Simulation summary

[HSE06] PdAuSb2 (P-3m1), (10-10) surface, 11.1 Å film (remark: doubtful: it includes the strain energy of another functional's geometry): surface formation energy = 0.54 J/m²
[optPBE-vdW] CoPt2W (Cmcm): formation enthalpy = -0.17 eV atom⁻¹
[r2SCAN] Al2Co2Ti (I4mm), (100) slab, 11.2 Å slab: surface formation energy = 2.27 J/m²
[HSE06] Hg3Te5Zn2 (Imm2), (100) slab, 8.9 Å slab: VBM depth below vacuum = 5.49 eV
[r²SCAN+rVV10] CoMoRh2 (I4/mmm), (100) slab, 3.8 Å slab: electronic density of states near the Fermi level (within about 0.2 eV) = 1.059 states/eV per atom, largest local spin magnetic moment μ_spin = 2.045 μB
[PBEsol] Ti3Ta2Ru4Co (P4mm): formation enthalpy = -0.50 eV atom⁻¹
[MACE-MPA-0 (machine-learned potential)] CuInLu (P-62m): formation enthalpy = -0.40 eV atom⁻¹
[r2SCAN] Ca3In3Pt2 (P-62m): electronic density of states near the Fermi level (within about 0.2 eV) = 0.534 states/eV per atom
[HSE06] CsScCdBr6 (P312), neutral Br vacancy, 27-atom cell: computed largest eigenvalue gap in the neighborhood of the Fermi level = 3.642 eV, computed ε(lowest unoccupied) − ε(highest occupied) = 0.589 eV, total magnetic moment per cell = 1 μB, largest local spin magnetic moment μ_spin = 0.625 μB
[PBEsol] NOSc2 (C2/c), (001) slab, 11.1 Å slab (remark: doubtful: the cell isn't fully relaxed): work function = 1.63 eV
[PBEsol] Cl6CsRe (R-3), (11-20) slab, 9.3 Å slab: work function = 5.98 eV
[PET-OMat-S (machine-learned potential)] Ag3Ni2O6Pt (C2/m): average volume per atom = 12.7 A^3/atom